1. AgBrCl2 (space group R-3m): r²SCAN+rVV10 formation energy relative to the convex hull 60 meV per atom, E$_{coh}$ 2.20 eV per atom, D$_{calc}$ 4.04 g/cm^3
2. Tl$_{2}$AgUSe$_{4}$ (space group P2/m): r²SCAN+rVV10 formation energy relative to the convex hull 45 meV per atom, E$_{coh}$ 3.87 eV per atom, D$_{calc}$ 8.24 g/cm^3, E$_{form}$ (SOC) -0.758 eV per atom